Simulation summary

The reaction Ru(tmm)(CO)3 → Ru(tmm)(CO)2* + CO (Ru(tmm)(CO)3 = tricarbonyl(trimethylenemethane)ruthenium) at a full inhibitor layer of butyltrihydroxysilane (bound by Si(nBu)(OH)3 → SiC4H11O3* + H*; 2.8 per nm²) on methylated a-SiO2 representing SiOCH, with surface densities of 2.8 nm⁻² for Si-CH3 and 1.4 nm⁻² for OH (1.45 nm² cell) was studied in optB88-vdW//r2SCAN+rVV10 (remark: not checked against measurements; a surface atom is drawn up, over an unknown barrier; an unconfirmed saddle; one patch of a glass that a learned potential made; the slab may have a lower form), where its ETS − E(separated reactants) equals 1.22 eV, its energy barrier with respect to the adsorbed state equals 2.04 eV and its inhibitor-induced shift in transition-state energy (inhibited minus uninhibited surface, each at its best site) equals 0.27 eV. The reaction [C5H7O2]* + MoCl5 → Cl* + [C5H7O2]MoCl4 at a full inhibitor layer of acetylacetone (enol) (bound by Hacac + NH2* → C5H7O2* + NH3; 3.4 per nm²), less one molecule per cell, on NH2/NH-terminated amorphous Si3N4 (4.3 NH2/nm², 4.3 NH/nm²) (1.16 nm² cell) was studied in rev-vdW-DF2//r2SCAN+rVV10 (remark: not checked against measurements; its edge-sharing tetrahedra may be unusually reactive; one patch of a glass that a learned potential made; the slab has a lower form), where its ETS − E(separated reactants) equals 1.79 eV, its energy barrier with respect to the adsorbed state equals 3.16 eV, its reaction energy from the separated reactants to the adsorbed products equals -0.14 eV and its energy of the separated products relative to the separated reactants equals -0.72 eV. Within rev-vdW-DF2//r2SCAN+rVV10, the reaction Hf(NMe2)4 → Hf(NMe2)3* + NMe2* (Hf(NMe2)4 = tetrakis(dimethylamido)hafnium) at a full inhibitor layer of 1,3-dimethylimidazol-2-ylidene (bound by IMe → C5H7N2* + ½ H2; 3.8 per nm²), less one molecule per cell, on clean Ru(0001) surface (1.57 nm² cell) (remark: not checked against measurements; from a constrained structure, not a true saddle) is found to have an ETS − E(separated reactants) of 4.60 eV, an energy barrier with respect to the adsorbed state of 5.46 eV and an inhibitor-induced shift in transition-state energy (inhibited minus uninhibited surface, each at its best site) of 7.16 eV. The reaction HfCl4 → HfCl3* + Cl* at a full inhibitor layer of acetylacetone (enol) (bound by Hacac → C5H7O2* + ½ H2; 2.7 per nm²) on clean W(110) surface (1.48 nm² cell) was studied in rev-vdW-DF2//r2SCAN+rVV10 (remark: not checked against measurements; from a constrained structure, not a true saddle; the top may be a constrained point on the way into the layer), where its ETS − E(separated reactants) equals 0.36 eV and its inhibitor-induced shift in transition-state energy (inhibited minus uninhibited surface, each at its best site) equals 2.98 eV. Within r2SCAN+rVV10, the reaction O-H* + SiH3Me → O-SiH2Me* + H2 (SiH3Me = methylsilane) on a-Al2O3 with an OH site density of 7.2 sites/nm² (1.11 nm² cell) (remark: this method missed its lab check on barriers; a higher saddle may lie on the way; one patch of a glass that a learned potential made; other bonds change too; the slab has a lower form) is found to have an ETS − E(separated reactants) of 0.16 eV.